At the r2SCAN level, an extra K atom in amorphous Mo2C (relaxed from the largest voids, mean over sites) (remark: this method missed its lab check; a learned potential made the glass; single hops understate the barrier to diffusion) shows an E_m of the easiest single hop of 4.09 eV and a transition-state solution energy for the easiest hop, relative to bulk potassium of 8.26 eV.